1. O vacancy near the interfaces of HfO₂ over SiO₂ on Si(110), 1.9 Å into the amorphous SiO2 from interface 1, the upper (110) face of Si against SiO2, at a site bonded to 2 Si, Fermi level at the VBM of Si, against O2 molecules: HISS (remark: one site in one model; the defect moves or rebonds away from this site; not converged with the cell's size; not checked against measurements) ΔEf, charge state +2 5.21 eV
2. CH₃CNHCH on Co/Si-terminated CoSi₂(110): rev-vdW-DF2 (remark: this method missed its lab check) formation energy taking CH₄(g), NH₃(g) and H₂(g) as reference states 2.86 eV
3. H interstitial in amorphous In-Si-O (In:Si = 5:1), mean of 8 sites with 1 In coordinating the site, EF at the conduction band bottom, against ½H₂: DFT-HSE06 (remark: a learned potential made the glass; not checked against measurements) E_f (q = -1, hydride only at q = -1) 1.24 eV
4. COOH(ad) on a Rh(111) slab preloaded with 1.9 acac ligands per nm², 1.57 nm² cell, acac: acetylacetonate: RPBE//rev-vdW-DF2 (remark: the same calculation in rev-vdW-DF2 missed its lab check on clean surfaces) formation energy taking H₂O(g), CH₄(g) and H₂(g) as reference states 1.89 eV